Simulation summary

crystal & symmetry & system & method & remark & net magnetic moment [μB/atom] \\
\hline
hexagonal Mo3Ni2O8 & P63mc, #186 & (0001)-plane biaxial strain: +2%, cell clamped out of plane & HSE06 & doubtful: a label or description may not fit the structure that was computed & 0.31 \\
MnPt7 & I4/mmm & +1% uniaxial strain along [110] & PBEsol & - & 0.55 \\